Calculated properties

formula & case & functional & remark & binding energy ΔE$_{b}$ at E$_{F}$ − E$_{V}$(Ge) = 0 (reference: H interstitial 5.3 Å into the Ge, positive for a bound state) [eV] & energy released on capture of an interstitial H atom from 5.3 Å inside the Ge with the Fermi level midway between the VBM and CBM of Ge [eV] & energy cost of moving the bound H to an interstitial site 5.3 Å into the Ge when the Fermi level lies at the Ge conduction band minimum (CBM) [eV] \\
\hline
Ge dangling bond (Ge_3≡Ge•) with added H near the HfO$_{2}$/Ge(001) interface & 0.4 Å inside the Ge from interface 1, where its top (001) surface meets HfO$_{2}$ & HSE06 & one site in one model; a lower structure may be missing; not checked against measurements & 1.56 & 1.64 & 1.16 \\